Simulation summary

HSE06+D3(BJ) gives C3HClTe3 (P21/c) (at 6 GPa) (remark: doubtful: the cell isn't fully relaxed) a theoretical E_g^dir of 1.255 eV and a directional harmonic mean hole mass ⟨1/m_h*⟩⁻¹ of 0.841 m_e.